We ran r2SCAN+rVV10 on ZnBeTe2 [Cm] and found that its first moment of the normalized zinc partial phonon density of states is 150 1/cm, its first moment of the normalized beryllium partial phonon density of states is 410 1/cm and its first moment of the normalized tellurium partial phonon density of states is 118 1/cm.